DFT results

tetragonal ordered Cs$_{0.8}$Rb$_{0.2}$Au (#123); r²SCAN; net spin moment: 0.0 μB per atom
tetragonal Sn$_4$Mn$_9$Nb$_5$TiGe (#82); r²SCAN; net spin moment: 1.3 μB per atom
monoclinic Co$_5$Cu$_2$O$_8$ (#10); r2SCAN+U; net spin moment: 0.0 μB per atom
trigonal Zn$_2$HfMg (#156); r²SCAN (remark: the magnetic order is undecided); net spin moment: 0.1 μB per atom